Computed values

r2SCAN+SOC gives electrons in Zn3SeS2 [Cc] a thermoelectric power (TEP) at 900 K with doping of 1e+18 per cubic centimetre of -415 μV K⁻¹, a thermoelectric power (TEP) at 900 K with doping of 1e+19 per cubic centimetre of -225 μV K⁻¹ and a thermoelectric power (TEP) at 900 K with doping of 1e+20 per cubic centimetre of -80 μV K⁻¹.